First-principles data

Sr5NbN4F2 in Amm2 / r2SCAN meta-GGA / mean Sr Bader volume: 19.2 Å3 / mean Nb Bader volume: 12.6 Å3 / mean N Bader volume: 20.0 Å3 / mean F Bader volume: 15.4 Å3
intermetallic Sr3AuZn3 in C2/m, no. 12 / r2SCAN meta-GGA / mean Sr Bader volume: 22.8 Å3 / mean Au Bader volume: 34.8 Å3 / mean Zn Bader volume: 32.2 Å3
HfMo7 in Im-3m / r2SCAN meta-GGA / mean Hf Bader volume: 12.9 Å3 / mean Mo Bader volume: 16.6 Å3
gadolinium uranium telluride GdUTe6 in Amm2, no. 38 / r2SCAN+rVV10 / mean Gd Bader volume: 18.4 Å3 / mean U Bader volume: 22.3 Å3 / mean Te Bader volume: 33.9 Å3
CaYPtAu in Amm2 / r2SCAN meta-GGA / mean Ca Bader volume: 13.4 Å3 / mean Y Bader volume: 16.2 Å3 / mean Pt Bader volume: 32.1 Å3 / mean Au Bader volume: 31.4 Å3
La6Co2Ge in Immm / r2SCAN meta-GGA / mean La Bader volume: 28.4 Å3 / mean Co Bader volume: 22.7 Å3 / mean Ge Bader volume: 35.4 Å3
intermetallic GdIn3 in Pm-3m, no. 221 / r2SCAN meta-GGA / mean Gd Bader volume: 19.6 Å3 / mean In Bader volume: 26.6 Å3
Sr2In7Ga in P-4m2 / r2SCAN meta-GGA / mean Sr Bader volume: 22.7 Å3 / mean In Bader volume: 30.3 Å3 / mean Ga Bader volume: 26.1 Å3